First-principles data

DFT (PBEsol) gives Ti4Mo (I4/m) an enthalpy of formation of -0.05 eV per atom. hybrid DFT (HSE06) gives HfPdRuCu (P4/mmm, No. 123) (superlattice with 1/1 periodicity) (remark: doubtful: it includes the strain energy of another functional's geometry) an enthalpy of formation of -0.60 eV per atom.